We ran hybrid DFT (HSE06) on rhombohedral Np₃LiCs₂O₁₂ (space group R-3m, no. 166) and found that its computed energy gap is 2.7 eV.

We ran r2SCAN shifted to the HSE06 gap on orthorhombic MgTl₂KF₅ (space group Immm, no. 71) and found that its static refractive index n(0) is 1.76, its optical dielectric constant is 3.10, its RI at 589 nm is 1.81, its optical birefringence (λ → ∞) is 0.081, its birefringence (λ = 589 nm) is 0.104 and its Abbe number Vd is 23.

We ran DFT (r2SCAN) on orthorhombic Mo₅V (space group Cmmm, no. 65) and found that its real permittivity ε′ at 633 nm is -0.63 and its imaginary relative permittivity (2nk) at 633 nm is 29.

We ran DFT (r2SCAN) on cubic Zn₂YCa (space group Fm-3m, no. 225) and found that its dNN(Ca–Zn) is 3.11 Å and its dNN(Y–Zn) is 3.11 Å.

When tetragonal GaMg₄Sr₅ (space group P4/mmm, no. 123) is calculated with DFT (r2SCAN), the ε″ (interband, 3 eV) is 5.2 and the ε″ (interband, 5 eV) is 1.8.

When cubic Sn₄Rh₄La₃ (space group I-43m, no. 217) is calculated with DFT (r2SCAN), the La 5d contribution to N(EF) in states per eV per La atom is 0.48, the La 4f contribution to N(EF) in states per eV per La atom is 0.041, the Rh 4d contribution to N(EF) in states per eV per Rh atom is 0.57, the Sn 5s contribution to N(EF) in states per eV per Sn atom is 0.013 and the Sn 5p contribution to N(EF) in states per eV per Sn atom is 0.20.

We ran DFT (r2SCAN) on CaLaAgZn (space group F-43m) and found that its volume-normalized absorption cross section of a small nanosphere in water (400–700 nm) is 31 μm²/μm³ and its volume-normalized absorption cross section of a small nanosphere in water (700–1350 nm) is 8.4 μm²/μm³.

When triclinic C₂₈H₃₄CuN₄O₆ (space group P-1, no. 2) is calculated with r2SCAN+rVV10, the single-crystal elastic constant C45 is 0.5 GPa, the single-crystal elastic constant C46 is 0.2 GPa and the single-crystal elastic constant C56 is 2.2 GPa.

We ran DFT (r2SCAN) on orthorhombic Rh₂Ni₂La₃Ge₄ (space group Immm, no. 71) and found that its heat of formation is -0.9 eV/atom.

We ran DFT (r2SCAN) on tetragonal RuMnCaP₂ (space group I-4m2, no. 119) and found that its single-crystal elastic constant C11 is 229 GPa, its single-crystal elastic constant C12 is 67.8 GPa, its single-crystal elastic constant C13 is 57.4 GPa, its single-crystal elastic constant C33 is 144 GPa, its single-crystal elastic constant C44 is 82.5 GPa and its single-crystal elastic constant C66 is 87.1 GPa.

We ran DFT (r2SCAN) on tetragonal Cd₂OS (space group I-42d, no. 122) and found that its density-of-states mass of conduction electrons is 0.11 mₑ, its effective conduction band density of states (300 K) is 9.7e+17 cm⁻³, its energy difference between the first and second conduction bands is 3.39 eV, its effective mass of a hole (m*h) is 1.1 mₑ, its DOS effective mass m*_DOS (holes) is 1.3 mₑ and its effective DOS Nv (T = 300 K) is 3.8e+19 cm⁻³.

When Li2PaTaO6 (space group P21/c) is calculated with DFT (r2SCAN), the average Bader charge of Li is 0.91 e, the average Bader charge of Pa is 3.00 e, the average Bader charge of Ta is 3.05 e and the average Bader charge of O is -1.31 e.